| Crystal | System | Method | Bader charge of the Mg atom [e] | Total ligand charge from Bader analysis [e] | Δz(Mg), outward positive [angstrom] | Shortest Mg-surface bond distance, d$_{min}$ [angstrom] | N$_b$(Mg–surface), remaining |
|---|---|---|---|---|---|---|---|
| MgF2(110) | top Mg atom (originally bonded to 5 F) carrying 2 OH (the surface has 2 F fewer), 1.58 nm² cell | r²SCAN+rVV10 | 1.78 | -1.71 | 0.06 | 1.94 | 3 |